Formula; Method; Remark; Cahill-Pohl lower limit to the thermal conductivity at 300 K [W m⁻¹ K⁻¹]; κ_min (Cahill-Pohl, high-T limit) [W m⁻¹ K⁻¹]; Longitudinal sound velocity v_l [km/s]; Shear wave velocity [km/s]
a-BCH (atomic ratio B:C:H = 55:28:17, 2.052 g/cm3); r2SCAN+rVV10; a learned potential made the glass; 1.9; 3.4; 11.0; 6.54
amorphous Si50Na35K15 oxide; r2SCAN+rVV10; "a learned potential made the glass; the cells have voids"; 0.85; 0.93; 4.70; 2.74